r²SCAN predicts that cubic Bi4 Ca4 Sn1 (Fd-3m) has a calculated band-gap energy of 0.0 eV.

r2SCAN+U predicts that NaCuNi3O8 (P63/mmc) has a calculated minimum direct band gap of 1.13 eV.

r2SCANh predicts that tetragonal Ba4 Fe2 Mn2 O21 Sm4 Zn4 (P-4m2) has a mass density of 6.99 g/cm^3.

r²SCAN predicts that NbP2 (C2/m) has a calculated band-gap energy of 0.0 eV.